Compound, System, Method, Remark, Quadrupole coupling C_Q of ¹⁷O [MHz]
low-density amorphous InGaZnO4 (4.75 g/cm³), "O atom (bonded to 2 In and 1 Ga; 3.26 Å from the defect) at an O vacancy holding one H (charge -1; as H on metal; the missing O was bonded to 3 In; nearest metals In at 1.6 Å, In at 1.9 Å, In at 2.1 Å, Zn at 3.0 Å and Zn at 3.3 Å)", HSE06 on r2SCAN geometries, "such values missed their lab check; a learned potential made the glass; it may ionize in a larger cell; metals trap two of the electrons, and in HSE06 such forms are almost never as stable as charge +1", 3.12